{"formula": "NbPdB", "sg": "Cmcm", "case": "face: (0 1 0), rich: Nb", "xc": "DFT-r2SCAN", "γ_(010) (most stable termination, Nb-rich limit) [J/m2]": 1.91, "WF of the (010) termination with the lowest surface energy at the Nb-rich chemical potential limit [eV]": 4.56}